formula  symmetry  system  theory  remark  result
Al2Co3Fe  P4/mmm, #123  -  r²SCAN  -  volume 11 Å³/atom
Ga2Sr3O6  I4/mmm, #139  (0 0 1) surface  r²SCAN  -  surface energy 0.8 J/m2
Ga5Ho3O12 garnet  -  -  HSE  4f levels left out  calculated band gap 5.3 eV
cubic BiAuCa  -  -  r²SCAN  -  formation energy -0.8 eV/atom
ScGeSe3  Cmc21  -  r²SCAN  -  net magnetic moment 0.0 μB/atom
As2Se5  Fdd2  -  HSE  -  calculated band gap 2.4 eV
V3Mn2O8  C2/m, #12  -  r2SCAN+U  -  volume 11 Å³/atom
CrAlSbO6  P-421m, #113  -  HSE  -  calculated band gap 0.8 eV
Nb5Sr2O9  P4/mmm, #123  -  GGA-PBEsol  -  density 6.37 g/cm³; energy above competing phases 41 meV/atom; states at Fermi level 0.17 per eV per atom
AlCdCuTe3  I-42d, #122  -  r²SCAN  -  bulk modulus 50 GPa
AlNb3C2  P63/mmc, #194  -  r²SCAN  -  bulk modulus 213 GPa
ThNd  R-3m, #166  -  r²SCAN  -  density 9.37 g/cm³; energy above competing phases 50 meV/atom; states at Fermi level 1.38 per eV per atom
V3NbO8  Cm, #8  -  r2SCAN+U  -  largest atomic moment 1.38 μB; magnetisation 0.00 T; lead of parallel spins over the best other order -2 meV per magnetic atom
BiIn2P  I-42d, #122  -  r2SCAN+rVV10  -  formation energy -0.2 eV/atom
NbCoTe2  P21/c, #14  -  r2SCAN+rVV10  -  largest atomic moment 1.24 μB; magnetisation 0.00 T; size of the spin polarisation at Fermi level 0.00 %; lead of parallel spins over the best other order -7 meV per magnetic atom
hexagonal MnSb  -  (11-24) surface  r²SCAN  -  work function 4.4 eV
Cd3AuSc4  P4/mmm, #123  -  r²SCAN  -  shear modulus 37 GPa; Young's modulus 96 GPa
Al3Pd5  Pbam, #55  -  r²SCAN  -  net magnetic moment 0.0 μB/atom
CaBeO2  I-42d  -  HSE  -  calculated band gap 6.7 eV
BiZnRb  P63/mmc, #194  -  r2SCAN+rVV10  -  volume 35 Å³/atom
ZrLi2S3  C2/m, #12  -  r²SCAN  -  bulk modulus 51 GPa
Rh2NiSr2  Cmce, #64  -  GGA-PBEsol  the magnetic order is undecided  net magnetic moment 0.2 μB/atom
TiHf2N2  C2/m, #12  (1 0 1) surface  r²SCAN  -  work function 2.6 eV
SrAl2S4  Fddd  -  r²SCAN  -  volume 24 Å³/atom